We ran DFT (LDA) on monoclinic hafnium rhenium telluride (Hf₁₃Re₂Te₁₀) in C2/m (pair arrangement: intermediate) (remark: doubtful: it includes the strain energy of another functional's geometry) and found that its pair binding energy (negative = bound) is 0.400 eV.

We ran DFT-HSE06 on the (100) surface of In2TeS4 in I4/m (14.5 Å film) and found that its VBM depth below vacuum is 6.69 eV.

When a slab model of the (100) surface of BaPtGa₃ intermetallic (around 11 angstroms thick, outermost gallium swapped out for indium) is calculated with DFT-PBEsol, the average nearest-neighbour interatomic distance is 2.722 angstrom, the thickness between the outermost atoms is 11.22 angstrom and the shortest interatomic distance between a substituted site and the remainder of the film is 2.613 angstrom.

We ran optPBE-vdW on 6R-tantalum(IV) selenide and found that its average DOS within approximately ±0.4 eV of the Fermi level is 0.579 states/eV per atom.

We ran DFT-HSE06 on monoclinic Pb₂CdSeTe₂(100) surface in C2/m (13.0 Å thick) and found that its surface energy per unit area is 0.22 J m-2.

When monoclinic Pt₃TiTeSe₇ in Cm is calculated with r2SCAN+D3(BJ), the unit-cell parameter a is 11.65 angstrom, the length of lattice vector b is 7.386 angstrom, the unit-cell edge length c is 8.444 angstrom, the density is 8.031 g/cc, the average nearest-neighbour interatomic distance is 2.494 angstrom and the conventional unit cell angle β is 131.6 °.

We ran DFT-r2SCAN on LiNbO3-type magnesium titanium trioxide in R3c (remark: doubtful) and found that its average electron effective mass is 1.92 m₀.

When a neutral Cu monovacancy (site 1 of 5) in tetragonal Ti₆Cu₅Al intermetallic in P4mm (48-atom cell, μ_i = μ_i(pure element)) is calculated with DFT-PBEsol, the formation enthalpy is 1.31 eV.

We ran MS1 on a (100) slab of tetragonal mercury zinc telluride (HgZn₂Te₃) in I4̄m2 (6.6 Å thick) and found that its theoretical band gap is 1.34 eV.

When Si incorporated on the P sublattice in tetragonal indium gallium aluminum phosphide (InGa₂AlP₄) in I4̄ (substitution level 1/16) is calculated with DFT-HSE06 (remark: doubtful), the ΔE_sub is 2.35 eV.

When orthorhombic Sr₂CaPdAl₃Ge₂ in Amm2 is calculated with DFT-PBEsol, the longitudinal wave speed c_L in a polycrystal is 5.017 km/s, the transverse elastic wave velocity in the polycrystal is 2.976 km/s and the Debye characteristic temperature from elastic data is 352.5 K.

We ran DFT-PBEsol on In incorporated on the Sb sublattice in hexagonal Zr₅Sb₃As in P6₃/mcm (substitution level 1/12) and found that its average DOS within approximately ±0.4 eV of the Fermi level is 0.522 states/eV per atom.

We ran DFT-r2SCAN on MnFeAu4Pd3 in Cm and found that its net spin moment is 0.91 μ_B/atom.

When NbMo6 in R-3m is calculated with PET-MAD-S 1.6 (machine-learned potential), the E_form is -0.04 eV atom⁻¹.

When tetragonal ScPtPdZn intermetallic in I4̄m2 is calculated with PET-OMAD-S (machine-learned potential), the C44 is 75.80 GPa, the VRH Poisson's ratio is 0.337, the longitudinal wave speed c_L in a polycrystal is 4.465 km/s, the transverse elastic wave velocity in the polycrystal is 2.215 km/s and the Debye characteristic temperature from elastic data is 298.0 K.

We ran DFT-HSE06 on a slab model of the (112̄0) surface of strontium mercury oxide (SrHgO₂) (around 12 angstroms thick, outermost mercury swapped out for zinc) and found that its theoretical band gap is 3.76 eV.

We ran DFT-PBEsol on the (0001) surface of Nb3W in R-3m (3.7 Å film) and found that its E_vac − E_F is 3.84 eV.

When a neutral P monovacancy (next to 1 Ga and 3 In) in triclinic In₄GaP₂As₃ in P1 (30 atoms per supercell) is calculated with DFT-r2SCAN, the mean radial displacement of the defect's first coordination shell (positive outward) is -0.196 angstrom and the maximum host-atom displacement Δr_max is 0.805 angstrom.

When a (010) slab of orthorhombic palladium selenide (Pd₂Se₃) in Pbcn (6.5 Å thick) is calculated with HSEsol (remark: doubtful: it includes the strain energy of another functional's geometry), the surface energy per unit area is 0.64 J m-2.

We ran DFT-r2SCAN on rhombohedral Co₂AgCu₂ intermetallic in R3̄m and found that its unit-cell parameter a is 2.604 angstrom and its unit-cell edge length c is 31.84 angstrom.

We ran HSE06+D3(BJ) on P incorporated on the O sublattice in tetragonal molybdenum oxide tetrachloride in I4 (substitution level 1/4) (remark: doubtful: it includes the strain energy of another functional's geometry) and found that its ΔE_sub is 4.82 eV.

When a neutral Co-on-B antisite (site 1 of 2) in MgScCo4B4 in P4/mmm (40-atom cell, from the pure elements) is calculated with PET-OMat-S (machine-learned potential), the formation enthalpy is 1.64 eV.

When Ba3CaLa2Nb2O12 in Pm is calculated with DFT-HSE06, the atomic volume is 15.6 Å³/atom.

When As incorporated on the Ge sublattice in hexagonal barium rhodium germanide (BaRh₃Ge₂) in P6/mmm (substitution level 1/12) is calculated with DFT-r2SCAN, the average DOS within approximately ±0.4 eV of the Fermi level is 0.330 states/eV per atom.

When Co substituting for Mn in Y3Mn2Ni7 in C2/m (1 in 6) is calculated with DFT-PBEsol, the average DOS within approximately ±0.4 eV of the Fermi level is 0.903 states/eV per atom, the spin polarisation in the vicinity of the Fermi level is -17.70 %, the net spin magnetic moment per cell is 20.07 μ_B and the largest atomic spin magnetic moment is 3.008 μ_B.

We ran HSE12 on a neutral Al monovacancy (12-fold site) in orthorhombic PtAl₃ intermetallic in Cmcm (32 atoms per supercell) and found that its average DOS within approximately ±0.4 eV of the Fermi level is 0.236 states/eV per atom.

We ran DFT-PBEsol on neutral antisite Sc on the Pd sublattice (10-fold site) in tetragonal scandium palladium antimonide (ScPd₅Sb) in P4/mmm (28 atoms per supercell) and found that its average DOS within approximately ±0.4 eV of the Fermi level is 0.301 states/eV per atom.

We ran DFT-r2SCAN on a (010) slab of monoclinic cobalt germanide (Co₂Ge₃) in C2/c (4.9 Å thick) and found that its average nearest-neighbour interatomic distance is 2.237 angstrom, its z_max − z_min of the slab's atomic positions is 3.238 angstrom and its shortest interatomic distance d_min is 2.217 angstrom.

When tetragonal CaAg₃In intermetallic in I4mm is calculated with DFT-r2SCAN, the E_form is -0.19 eV atom⁻¹.

We ran DFT-r2SCAN on Te incorporated on the Cu sublattice in 3R β-CuCNS (substitution level 1/8) and found that its average distance from the dopant site to its nearest neighbor is 2.090 angstrom and its atomic volume change ΔΩ/Ω_0 is 3.704 %.

We ran MVS on Ag substituting for Au in YPtAuIn in F-43m (1 in 8) and found that its average DOS within approximately ±0.4 eV of the Fermi level is 0.463 states/eV per atom.

When vanadium incorporated on the Ti sublattice (site 2 of 2) in orthorhombic hafnium titanium ruthenium oxide (HfTi₂RuO₈) in Pmmm (substitution level 1/6) is calculated with r2SCAN+rVV10 (remark: not the ground state), the average DOS within approximately ±0.4 eV of the Fermi level is 0.144 states/eV per atom, the spin polarisation in the vicinity of the Fermi level is -59.25 %, the net spin magnetic moment per cell is 7 μ_B and the largest atomic spin magnetic moment is 1.254 μ_B.